Calculated properties

## Cu (Fm-3m), He migration by the interstitial mechanism, path: the lowest for long-range travel
RPBE results
activation energy for migration: 0.06 eV

## rocksalt ZrN, migration of the oxygen interstitial, path: the lowest for long-range travel
RPBE results
remark: not checked against measurements
activation energy for migration: 2.17 eV
ΔVm (> 0 if the migration barrier rises under compression): 3.5 Å³
strain derivative of the migration barrier for biaxial strain in the (001) plane (tensile positive), minimum over orientations: -396 meV/%
strain derivative of the migration barrier for biaxial strain in the (001) plane (tensile positive), maximum over orientations: 77 meV/%
minimum strain derivative of the migration barrier over orientations, uniaxial stress along [100] (tensile strain positive): -163 meV/%
upper limit over orientations of the slope of hopping barrier versus tensile strain, uniaxial loading along [100]: 226 meV/%

## tetragonal Si2 W1 (I4/mmm, #139), migration of the copper interstitial
PBEsol on r²SCAN geometries results
remark: not checked against measurements
in-plane migration barrier, (001) plane: 3.19 eV
upper bound on the barrier to 3D long-range migration, Em: 3.88 eV

## tetragonal Ta (P42/mnm, #136), migration of the cobalt interstitial
optB86b-vdW on r²SCAN geometries results
remark: not checked against measurements; activation energies built on it missed their lab check
3D migration barrier: 1.13 eV

## hexagonal B2 Nb1 (P6/mmm, #191), ruthenium diffusing by the vacancy mechanism, replacing niobium, with a niobium-site vacancy as its partner
RPBE on r²SCAN geometries results
remark: not checked against measurements; an upper bound; a lower path may be missing; activation energies built on it missed their lab check
in-plane migration barrier, (001) plane: 4.60 eV
upper bound on the barrier to 3D long-range migration, Em: 7.37 eV
peak energy of the highest impurity–vacancy exchange step, measured from the most strongly bound impurity–vacancy pair: 2.66 eV

## tetragonal Al3 Os2 (I4/mmm, #139), Os_Al–V_Al defect complex
RPBE results
remark: the same calculation in r2SCAN missed its lab check on diffusion in compounds; its lowest form is Os vacancy plus 2 × Os on Al's site; uses lower magnetic states in which it wasn't relaxed
migration barrier perpendicular to the c axis: 1.55 eV
basal-plane diffusion activation energy Q, E_f + Em, stoichiometric composition at 300 °C: 4.24 eV
transition-state energy for basal-plane migration, referenced to the unreconstructed defect: 0.88 eV

## MoSi2 (I4/mmm), Au migration by the vacancy mechanism, on Si's site, paired with a vacancy of Si
DFT (r2SCAN) results
remark: not checked against measurements; activation energies built on it missed their lab check
in-plane migration barrier, (001) plane: 0.81 eV
upper bound on the barrier to 3D long-range migration, Em: 1.83 eV
peak energy of the highest impurity–vacancy exchange step, measured from the most strongly bound impurity–vacancy pair: 0.18 eV

## 3C-SiC (F-43m, #216), migration of the chlorine interstitial, path: the lowest for long-range travel, charge +1
DFT (r2SCAN) results
remark: not checked against measurements
activation energy for migration: 1.62 eV

## LuSi (Cmcm), Lu vacancy
DFT-PBEsol results
remark: the same calculation in r2SCAN missed its lab check on diffusion in compounds
a-axis diffusion barrier: 2.26 eV
diffusion activation energy Q along the a axis, defect formation plus migration, stoichiometric composition at 300 °C: 4.51 eV
b-axis migration barrier: 2.94 eV
activation energy Q for diffusion ∥ b, defect formation energy plus migration barrier, stoichiometric compound at 300 °C: 5.19 eV
migration barrier along c: 2.26 eV
Q∥c (formation plus migration), stoichiometric crystal at 300 °C: 4.51 eV

## tetragonal Al2 Cu1 (I4/mcm, #140), iron diffusing by the vacancy mechanism, replacing aluminum, with an aluminum-site vacancy as its partner
RPBE on r²SCAN geometries results
remark: not checked against measurements; an upper bound; a lower path may be missing; activation energies built on it missed their lab check
in-plane migration barrier, (110) plane: 0.74 eV
upper bound on the barrier to 3D long-range migration, Em: 0.95 eV
peak energy of the highest impurity–vacancy exchange step, measured from the most strongly bound impurity–vacancy pair: 0.68 eV

## rock-salt TiN (Fm-3m), F migration by the interstitial mechanism, path: the lowest for long-range travel
DFT (r2SCAN) results
remark: not checked against measurements
activation energy for migration: 1.14 eV
ΔVm (> 0 if the migration barrier rises under compression): 2.3 Å³
strain derivative of the migration barrier for biaxial strain in the (001) plane (tensile positive), minimum over orientations: -384 meV/%
strain derivative of the migration barrier for biaxial strain in the (001) plane (tensile positive), maximum over orientations: 92 meV/%
minimum strain derivative of the migration barrier over orientations, uniaxial stress along [100] (tensile strain positive): -157 meV/%
upper limit over orientations of the slope of hopping barrier versus tensile strain, uniaxial loading along [100]: 233 meV/%

## single Pt adatom on the Si-terminated I4/mmm Pt2Si(110) surface, ideal surface with the energetically preferred termination
RPBE results
remark: the same calculation in r2SCAN missed its lab check on pure metals' adatoms
migration barrier along [-110]: 0.02 eV
effective diffusion barrier along [-110], formation energy plus migration barrier, stoichiometric crystal at 300 °C: 0.60 eV
migration barrier perpendicular to [-110]: 0.30 eV
Ea of diffusion ⊥ [-110], formation energy included, stoichiometric crystal at 300 °C: 0.88 eV
migration energy barrier Em across [-110] with respect to the path's lowest metastable configuration: 0.15 eV

## cubic Ca1 F2 (Fm-3m, #225), migration of the hydrogen interstitial, path: the lowest for long-range travel, charge -1
DFT (r2SCAN) results
remark: not checked against measurements
activation energy for migration: 0.59 eV

## cubic Al1 Pt1 (P213, #198), aluminum vacancy
DFT (r2SCAN) results
remark: this method missed its lab check on diffusion in compounds
activation energy for migration: 1.05 eV
sum of defect formation energy and migration barrier, stoichiometric crystal at 300 °C: 2.70 eV

## anatase TiO2 (I41/amd, #141), migration of the nitrogen interstitial, path: the lowest for long-range travel, charge +3
DFT (r2SCAN) results
remark: not checked against measurements
activation energy for migration: 1.62 eV
ΔVm (> 0 if the migration barrier rises under compression): 0.3 Å³
slope of migration energy vs. tensile biaxial strain in the (001) plane: 25 meV/%
minimum strain derivative of the migration barrier over orientations, uniaxial stress along [100] (tensile strain positive): -57 meV/%
upper limit over orientations of the slope of hopping barrier versus tensile strain, uniaxial loading along [100]: 77 meV/%

## cubic B1 N1 (F-43m, #216), migration of the carbon interstitial, path: the lowest for long-range travel, charge 0
DFT (r2SCAN) results
remark: not checked against measurements
activation energy for migration: 1.83 eV

## single vacancy at the (210) surface of face-centered cubic iridium, without surface reconstruction
RPBE results
remark: the same calculation in r2SCAN missed its lab check on pure metals' adatoms; this ideal face wouldn't be stable in equilibrium
migration barrier along [001]: 1.27 eV
migration barrier perpendicular to [001]: 1.32 eV

## diamond-cubic Ge (Fd-3m, #227), migration of the hydrogen interstitial, path: the lowest for long-range travel, charge -1
hybrid DFT (HSE06) results
activation energy for migration: 0.60 eV

## Ti2N (P42/mnm), Si migration by the interstitial mechanism
DFT (r2SCAN) results
remark: not checked against measurements; a lower, disordered structure isn't counted
migration energy along [001]: 0.36 eV
3D migration barrier: 2.40 eV
E_sol of Si at the highest saddle point (μ_Si = E_bulk): 3.41 eV
relative energy of the true interstitial configuration, referenced to the most stable configuration with the atom on a host site: 0.18 eV
activation energy for migration as a true interstitial, with no stop on a host atom's site: 0.18 eV

## WN (Pm-3m), Li migration by the interstitial mechanism
PBEsol on r²SCAN geometries results
remark: not checked against measurements
3D migration barrier: 7.18 eV
E_sol of Li at the highest saddle point (μ_Li = E_bulk): 5.31 eV

## cubic Rh (Fm-3m, #225), bound pair of Rh vacancies
DFT-PBEsol results
remark: the same calculation in r2SCAN missed its lab check on diffusion in compounds, but not in pure metals
activation energy for migration: 1.00 eV
total diffusion activation energy (formation + migration): 5.06 eV
migration barrier Em (reference: lowest metastable intermediate on the minimum-energy path): 0.92 eV

## orthorhombic Si2 Ti1 (Fddd, #70), migration of the tungsten interstitial, cell setting with a < b < c
optB86b-vdW on r²SCAN geometries results
remark: not checked against measurements
3D migration barrier: 1.26 eV
E_sol of W at the highest saddle point (μ_W = E_bulk): 4.39 eV
relative energy of the true interstitial configuration, referenced to the most stable configuration with the atom on a host site: 0.31 eV
activation energy for migration as a true interstitial, with no stop on a host atom's site: 0.96 eV

## tetragonal Si1 Ta2 (I4/mcm, #140), silicon interstitial
DFT-PBEsol results
remark: the same calculation in r2SCAN missed its lab check on diffusion in compounds; a lower path may exist
migration barrier perpendicular to the c axis: 2.14 eV
basal-plane diffusion activation energy Q, E_f + Em, stoichiometric composition at 300 °C: 7.29 eV

## A-type La2O3, migration of the potassium interstitial, path: the lowest for long-range travel within one plane, charge +1
hybrid DFT (HSE06) results
remark: not checked against measurements
activation energy for migration: 1.09 eV
ΔVm (> 0 if the migration barrier rises under compression): 21.8 Å³
slope of migration energy vs. tensile biaxial strain in the (001) plane: 260 meV/%
minimum strain derivative of the migration barrier over orientations, uniaxial stress along [100] (tensile strain positive): -13 meV/%
upper limit over orientations of the slope of hopping barrier versus tensile strain, uniaxial loading along [100]: 120 meV/%